Computed values

dissociative ionization of gaseous CF3 into CF2 + F⁺ + 2 e⁻ by electron impact by r2SCAN-D4//ωB97X-D3(BJ) (remark: not checked against measurements) → thermochemical onset at 0 K 21.50 eV
gas-phase dissociative electron attachment e⁻ + MoO2Cl(OMe) → MoO2(OMe) + Cl⁻ by ωB97M-V//ωB97X-D3(BJ) (remark: not checked against measurements) → thermochemical onset at 0 K 0.62 eV
gas-phase dissociative ionization e⁻ + Nb(NtBu)Br → NbBr + NtBu⁺ (rearranged) + 2 e⁻ by r2SCAN-D4//ωB97X-D3(BJ) (remark: not checked against measurements) → thermochemical onset at 0 K 11.20 eV
the gas-phase dissociative electron attachment e⁻ + PdOF → PdF + O⁻ by PBE0-D3(BJ)//ωB97X-D3(BJ) (remark: not checked against measurements) → thermochemical onset at 0 K 1.49 eV
gas-phase dissociative ionization e⁻ + ZnMeF → ZnMe⁺ + F + 2 e⁻ by CCSD(T)//ωB97X-D3(BJ) (remark: not checked against measurements) → thermochemical onset at 0 K 12.87 eV
the gas-phase dissociative ionization e⁻ + GaCl(NEt2) → GaCl⁺ + NEt2 + 2 e⁻ by B2GP-PLYP-D3(BJ)//ωB97X-D3(BJ) (remark: not checked against measurements) → thermochemical onset at 0 K 10.76 eV
gas-phase DEA reaction MoF4(NH2) + e⁻ → MoF3(NH2)⁻ + F by r2SCAN-D4//ωB97X-D3(BJ) (remark: not checked against measurements) → thermochemical onset at 0 K 3.50 eV
reaction IrCl3(NH2)(g) + e⁻ → IrCl2(NH2)⁺(g) + Cl⁻(g) + e⁻ by PBE0-D3(BJ)//ωB97X-D3(BJ) (remark: not checked against measurements) → thermochemical onset at 0 K 7.41 eV